First-principles data

Calculations on a Zn atom (bonded to 4 O; 3.73 Å from the defect) at an O vacancy (charge 0; the missing O was bonded to 4 Zn; nearest metals Zn at 1.5 Å, Zn at 1.6 Å, Zn at 2.3 Å, Zn at 2.4 Å and Zn at 3.6 Å) in amorphous Ga-Zn mixed oxide with a molar Ga-to-Zn ratio of 1:5 with HSE06 on r2SCAN geometries (remark: such values missed their lab check; a learned potential made the glass) yield a ⁶⁷Zn C_Q of 16.7 MHz.
With HSE06 ΔSCF, we obtain for the mean line of the regular N atoms inside the amorphous Si3N4 in a stack of SiO2/Si3N4 interface model 2 (remark: one small model of the interface) a N 1s core-level binding energy referenced to the a-Si3N4 VBM (calibrated against one experimental line) of 396.01 eV.
With B2GP-PLYP-D3(BJ)//ωB97X-D3(BJ), we obtain for the gas-phase dissociative electron attachment e⁻ + BMe(OMe)2 → B(OMe)2⁻ + CH3 (remark: not checked against measurements) a thermodynamic threshold (T = 0 K) of 4.06 eV.
Calculations on an O atom (of a hydroxyl; neighbours Zn at 1.99 Å (which has 4 O), Zn at 2.03 Å (4 O), Zn at 2.09 Å (4 O); H at 0.967 Å; 0.97 Å from the defect) at interstitial H (charge +1; as a hydroxyl; nearest metals Zn at 2.5 Å, Zn at 2.5 Å, Zn at 2.5 Å, Ga at 3.2 Å and Ga at 3.2 Å) in amorphous indium gallium zinc oxide with an atomic ratio of In:Ga:Zn = 1:2:1 (1 eV line broadening, absolute energy scale set by the measured peak of ZnO) with r2SCAN with half a core hole (remark: such values missed their lab check; a learned potential made the glass) yield an O K-edge absorption onset at a cross section of 0.25 Mb of 534.48 eV, a centre of gravity of the oxygen K-edge X-ray absorption spectrum over 528–548 eV of 540.29 eV, a X-ray absorption peak energy E_p (O K edge, 1st of 2 peaks) of 537.3 eV and an energy position of oxygen K-edge XANES peak 2 of 2 of 544.3 eV.
Calculations on (cyclopentadienyl)tris(dimethylamido)hafnium adsorbed on non-crystalline Si3N4 with areal densities of 4.3 F and 4.3 NH per square nanometre (1.16 nm² supercell) with transition-state theory on r2SCAN+rVV10 (remark: not checked against measurements; one patch of a glass that a learned potential made; the adsorbed molecule has a nearly broken bond; the slab has a lower form) yield a base-10 logarithm of the rate constant for desorption of the intact molecule in s⁻¹ at 150 °C of 10.9.
With HSE06 on r2SCAN geometries, we obtain for an In atom (bonded to 5 O at 2.06 to 2.29 Å) in amorphous InGaZnO4 of low density (5.24 g/cm³) (defect-free, quenched sample 3) (remark: such values missed their lab check, which had only other elements; a learned potential made the glass) a ¹¹⁵In quadrupolar coupling constant C_Q of -295 MHz.
Calculations on antisite N on the Al sublattice in aluminum nitride (charge-state-specific ground-state geometry) with HSE06 (remark: not checked against measurements) yield a shift of the defect formation energy on -1.5% hydrostatic volume change, q = +2, Fermi level pinned at the valence band maximum of -212 meV, a shift of the defect formation energy on +1.5% hydrostatic volume change, q = +2, Fermi level pinned at the valence band maximum of 202 meV, a formation energy at -2% (001) biaxial strain relative to the unstrained crystal, charge state +2, Fermi level at the valence band maximum of -788 meV, a formation energy at +2% (001) biaxial strain relative to the unstrained crystal, charge state +2, Fermi level at the valence band maximum of 722 meV, a strain-induced shift in formation energy for the lowest-energy defect orientation, uniaxial stress along [100], -1% strain, q = +2, E_F = E_VBM of -146 meV and a strain-induced shift in formation energy for the lowest-energy defect orientation, uniaxial stress along [100], +1% strain, q = +2, E_F = E_VBM of 137 meV.
Calculations on the aqueous GeF3-SiH3 + OH⁻ reaction (Ge–Si cleavage, SiGe cluster model) (3 extra explicit H2O, [etchant] = 1 M, associative pathway) with DLPNO-CCSD(T)/CBS//B3LYP-D4 plus ωB97M-V/SMD solvation (remark: this method missed its lab check; no saddle was found, so a constrained structure stands in for it; in ωB97M-V/SMD it lies below a neighboring minimum, so is no barrier from that side) yield a Gibbs energy of activation for TS1 measured from the separated reactants (Ge-O formation and H transfer, 25 °C) of 34.1 kJ mol⁻¹.
Calculations on the aqueous Si(OH)3-OSi(OH)3 + OH⁻ reaction (Si–O cleavage, SiO2 cluster model) (4 extra explicit H2O, [etchant] = 1 M, associative pathway) with ωB97M-V/C-PCM//B3LYP-D4 (remark: this method missed its lab check) yield a Gibbs free energy barrier at 25 °C (largest rise from the reactants or any preceding minimum) of 62.7 kJ mol⁻¹ and a log10 of the Eyring rate constant per bond (s⁻¹) at 25 °C and 1 M etchant of 1.8.
With ωB97M-V//PBE0-D3(BJ), we obtain for the gas-phase reaction TaCl4(dmp) → TaCl4 + dmp (dmp: 3-dimethylaminopropyl) (remark: not checked against measurements) an enthalpy of bond dissociation at 298 K of 303.3 kJ mol⁻¹, a reaction Gibbs energy, Δ_rG, at T = 298 K and p = 1 bar of 232 kJ mol⁻¹, a reaction Gibbs energy, Δ_rG, at T = 500 K and p = 1 bar of 185 kJ mol⁻¹ and a reaction Gibbs energy, Δ_rG, at T = 700 K and p = 1 bar of 138 kJ mol⁻¹.
Calculations on one Ne atom on free-standing graphene with a 21.8° tilt boundary of pentagons and heptagons (at the top of the permeation barrier) with r2SCAN+rVV10 yield a frozen-sheet ν̃_harm of the highest guest mode of 919 cm^-1, a wavenumber of the guest's 2nd highest vibration in the harmonic approximation (sheet immobilised) of 825 cm^-1 and an imaginary frequency along the reaction coordinate with the sheet fixed of 513 cm^-1.
With rev-vdW-DF2//r2SCAN+rVV10, we obtain for the reaction Ni(PMe3)2* + 2 Cl* → NiCl2(PMe3)2(g) at the added Ni atom (originally bonded to 4 Cl) on NiCl2(10-14) with an extra NiCl2 formula unit (1.44 nm² surface cell) (remark: not checked against measurements; another spin state is close in energy) an energy to desorb the etch product of 1.62 eV.
Calculations on an In atom (bonded to 6 O; 3.87 Å from the defect) at an O vacancy holding one H (charge +1; as H on metal; the missing O was bonded to 2 In and 1 Zn; nearest metals In at 2.1 Å, In at 2.1 Å, Zn at 2.2 Å, In at 3.2 Å and Zn at 3.2 Å) in amorphous indium gallium zinc oxide with an atomic ratio of In:Ga:Zn = 5:1:3 with r2SCAN (remark: such values missed their lab check, which had only other elements; a learned potential made the glass) yield a ¹¹⁵In quadrupolar coupling constant C_Q of 167 MHz and a quadrupolar asymmetry parameter η_Q of 0.54.
Calculations on the reaction AlHI2* → AlHI* + I* on Mo(110) with harmonic transition-state theory on RPBE//rev-vdW-DF2 yield a log10 of the reactive sticking coefficient at 300 °C of 0.0.
With rev-vdW-DF2, we obtain for SiH2CH3* dissociation into CH3* + SiH2* on the silicon-terminated (210) surface of HfSi (b < c < a setting) (remark: not checked against measurements) a Δ_rE for separately adsorbed species of 0.64 eV.
With ωB97M-V//ωB97X-D3(BJ), we obtain for gaseous CH3CHNHCH(CH3)CH2CH3 (remark: not checked against measurements) an ionization energy (adiabatic) of 5.05 eV.